First-principles data

entrance-channel complex of the protolysis RuCl4(g) + CH3CH(CH3)OH(g) → Ru(CH3CH(CH3)O)Cl3(g) + HCl(g), total electron spin 0 by ωB97X-D3(BJ) => Ru-Cl internuclear distance for the bond broken in going from reactants to products 2.18 angstrom, Mayer bond order (MBO) of the Ru–Cl bond cleaved during the reaction 1.03, H-O internuclear distance for the bond broken in going from reactants to products 0.97 angstrom, Mayer bond order (MBO) of the H–O bond cleaved during the reaction 0.94, separation of the ruthenium and oxygen atoms between which the reaction forms a bond 2.19 angstrom, Mayer bond order of the Ru–O bond formed in the reaction 0.28